Within DD-RSH-CAM, a Mo(i) center in bixbyite yttrium oxide (remark: a lower state may be missing; less sure for a partly filled d or f shell; the host's gap may be too wide; this method missed its lab check) is found to have a transition level above valence band (+2/+1) of 4.41 eV, a transition level below conduction band (+2/+1) of 2.67 eV, a transition level above valence band (+1/0) of 5.46 eV and a transition level below conduction band (+1/0) of 1.62 eV.
The reaction C2F3O2* + H* → CHF3 + CO2* at a full inhibitor layer of CF3COOH (bound by CF3COOH + NH2* → C2O2F3* + NH3; 3.4 per nm²) on amorphous Si3N4 with 4.3×10¹⁴ cm⁻² NH2 and 4.3×10¹⁴ cm⁻² NH (1.16 nm² cell) was studied in rev-vdW-DF2//r2SCAN+rVV10 (remark: r2SCAN+rVV10 missed its lab check on layers' densities and losses; its edge-sharing tetrahedra may be unusually reactive; one patch of a glass that a learned potential made; the slab has a lower form), where its activation barrier equals 2.76 eV, its reaction energy (to the adsorbed products) equals -0.36 eV, its reaction energy (to the separated products) equals 0.04 eV and its desorption energy of the gaseous product equals 0.40 eV.
A Hf atom (in C6H18HfN3O3; bonded to 3 N and O, and to 2 O of the surface) of the adsorbed product of the step O-Hf(NMe2)3* + O3 → O-Hf(NMe2)2(NMeCH2-OOOH)* (earlier: Hf(NMe2)4 binds at O-H and loses NMe2 as HNMe2) on hydroxylated monoclinic HfO2 (-111) facet with 2.3 terminal OH and 2.3 μ-OH groups per nm² (coverage 0.76 per nm²) was studied in HSE06 ΔSCF on r2SCAN+rVV10 geometries (remark: not checked against measurements; the product may have lower forms; less sure for a transition metal in a compound), where its core-level Hf 4f7/2 binding-energy shift (relative to Hf bonded to 4 N in gaseous Hf(NMe2)4) equals 0.43 eV.
Within r²SCAN, a free-standing 4.95 nm thick (111) film of Al3Sc [Pm-3m] (21 atomic layers, 300 K, current along [10-1]) (remark: not checked against measurements) is found to have a ballistic conductance per width of 26.1 G₀/nm, a ballistic conductance per cross-sectional area of 0.408 ×10¹⁵ S/m², a ratio to the bulk's ballistic conductance per area of 0.715 and a ratio to the bulk's conductivity (at the same constant relaxation time) of 0.521.